DFT results

Co2NbB2 (I4/mmm, No. 139) by HSE06 -> computed energy band gap 0.0 eV
GaRhRuGe (F-43m, No. 216), cell parameters taken from RuCoGaGe by MS2 -> computed energy band gap 0.0 eV
Mn3Ir3CrV (P-6m2, No. 187), -2% [11-20] uniaxial strain by HISS -> computed energy band gap 0.0 eV
Sr2SeH2 (I4/mmm, No. 139) by SCAN0 -> computed energy band gap 4.1 eV
RbNaZn2P2 (P4mm) by r²SCAN+D4 -> computed energy band gap 1.0 eV
ScPdSn (F-43m), on the lattice of ScNiSn by MS2 -> computed energy band gap 0.0 eV
ZrCa6Se8 (Fm-3m, No. 225), (001)-plane biaxial strain: -1.5% by TASK -> computed energy band gap 2.7 eV
Mo5Nb (P2/m, No. 10) by PBEsol -> computed energy band gap 0.0 eV
AlInBP3 (Cm, No. 8), +2.4% [010] uniaxial strain by DD-PBE0 -> computed energy band gap 1.1 eV
SnZrSe4 (P2/m, No. 10) by r2SCAN -> computed energy band gap 0.0 eV
Mg3MnSe4 (P-42m, No. 111) by AM05+U+SOC -> computed energy band gap 2.3 eV
YAsO2S (P3m1, No. 156) by r²SCAN+rVV10 -> computed energy band gap 2.4 eV
FeLiF4 (Cmmm, No. 65), +0.8% [100] uniaxial strain by HSE06 -> computed energy band gap 4.6 eV
CuAuCa2P2 (P-6m2, No. 187), under biaxial strain of +1% in the (10-10) plane, other dimensions fixed by LAK -> computed energy band gap 0.0 eV
W5TiTa2 (Pmm2, No. 25) by r²SCAN+SOC -> computed energy band gap 0.0 eV
CdAg2SiSe4 (I-42m, No. 121), +0.5% [001] uniaxial strain by B3LYP+SOC -> computed energy band gap 1.4 eV
Ni3S (Cmcm, No. 63), (001)-plane biaxial strain: +3% by PBEsol+DMFT -> computed energy band gap 0.0 eV
CdPt3 (Cmmm, No. 65) by HSE06 -> computed energy band gap 0.0 eV
In6NP2As3 (P3m1, No. 156), (0001)-plane biaxial strain: -1% by LC-ωPBE -> computed energy band gap 3.8 eV
HgCd2MgSe4 (I-42m, No. 121), (001)-plane biaxial strain: -2.4% by DD-r²SCANH -> computed energy band gap 1.9 eV
Cd3MgS2Se2 (R3m, No. 160), at a pressure of 3 GPa by PBEsol+D3(BJ) -> computed energy band gap 0.8 eV
BaInGa3 (I-4m2), +3% biaxial strain in the (001) plane by r2SCAN -> computed energy band gap 0.0 eV
Zn4BeSe2Te3 (Cm, No. 8) by HSE06 -> computed energy band gap 2.1 eV
AlMoNb2 (P42/mmc, No. 131) by r2SCAN -> computed energy band gap 0.0 eV